First-principles data

amorphous InGaZnO4 of low density (5.53 g/cm³), O atom (neighbours Ga at 1.90 Å (which has 5 O), In at 2.25 Å (6 O), In at 2.25 Å (6 O), In at 2.32 Å (5 O)), defect-free, quenched sample 1, 1 eV broadening, energy scale calibrated to ZnO's measured peak by r2SCAN with a full core hole (remark: not checked against measurements; a learned potential made the glass) => oxygen K-edge photoabsorption cross section at peak 1 of 4 0.79 Mb, O K-edge XAS intensity at the top of peak 2 of 4 (as a cross section) 0.87 Mb, σ_abs at the 3rd of 4 O K-edge peaks 0.78 Mb, absolute height of the 4th of 4 oxygen K-edge XAS peaks 0.55 Mb